Calculated properties

We ran r2SCAN ΔSCF on a Zn atom (with a share of the trapped electrons; neighbours O at 1.91, 2.00 and 2.09 Å; nearest metal In at 2.51 Å; 3.61 Å from the defect) at interstitial H (charge -1; as a hydroxyl; nearest metals Zn at 2.5 Å, In at 2.6 Å, In at 2.8 Å, Zn at 2.8 Å and In at 3.5 Å) in amorphous In-Zn oxide (In:Zn = 1:1) (remark: not checked against measurements; a learned potential made the glass; it may ionize in a larger cell; metals trap two of the electrons, and in HSE06 such forms are almost never as stable as charge +1; includes a lasting rearrangement of the glass; without the cell's charged background, about 0.2 eV higher per unit of positive charge) and found that its Zn 2p BE shift vs. mean Zn BE of the defect-free film is -0.03 eV.

We ran HSE06 ΔSCF on r2SCAN geometries on a Zn atom (neighbours O at 1.97, 1.97, 1.99 and 2.04 Å; nearest metal In at 2.93 Å) in amorphous indium zinc oxide with an atomic In:Zn ratio of 2:1 (defect-free, quenched sample 8) (remark: not checked against measurements; a learned potential made the glass) and found that its Zn 2p BE shift vs. mean Zn BE of the defect-free film is 0.28 eV.

We ran LAK ΔSCF on r2SCAN geometries on a Zn atom (neighbours O at 1.95, 1.99 and 2.03 Å; H at 1.65 Å; nearest metal Ga at 2.74 Å; 1.65 Å from the defect) at an O vacancy with one H 2.1 Å away (charge -1; as H on metal; the missing O was bonded to 2 Ga and 1 Zn; the metals nearest to the vacant site are Ga at 1.4 Å, Ga at 1.4 Å, Zn at 1.9 Å, Ga at 3.8 Å and In at 3.8 Å) in low-density amorphous InGaZnO4 (5.24 g/cm³) (remark: not checked against measurements; a learned potential made the glass; metals trap two of the electrons, and in HSE06 such forms are almost never as stable as charge +1; without the cell's charged background, about 0.2 eV higher per unit of positive charge) and found that its Zn 2p BE shift vs. mean Zn BE of the defect-free film is -0.01 eV.

We ran LAK ΔSCF on r2SCAN geometries on the nearest metal to an H on metal at an O vacancy holding one H (charge -1; with two electrons trapped on metals) in amorphous indium zinc oxide with an atomic In:Zn ratio of 1:2 (remark: not checked against measurements; a learned potential made the glass; without the cell's charged background, about 0.2 eV higher per unit of positive charge; most sites may ionize in a larger cell; some sites include a lasting rearrangement of the glass; most sites are probably less stable than at charge +1) and found that its average Zn 2p binding energy shift for 23 sites occupied by Zn, with respect to the Zn average in the defect-free film is 0.09 eV, its Zn 2p BE shift vs. the defect-free film's Zn mean (lowest of 23 Zn sites) is -0.36 eV, its highest Zn 2p core-level shift among 23 Zn sites, relative to the mean Zn 2p binding energy of the defect-free film is 0.42 eV, its Zn 2p core-level binding energy shift relative to the Zn average in the defect-free film, averaged over the 17 sites bonded to 3 O and 1 H is 0.14 eV and its Zn 2p core-level binding energy shift relative to the Zn average in the defect-free film, averaged over the 6 sites bonded to 4 O and 1 H is -0.07 eV.